Mn2P2O7 (space group P2_1/c, monoclinic) by r2SCAN+U -> largest spin moment within a sphere 4.25 μB, best other order less best altermagnet -1.9 meV per magnetic atom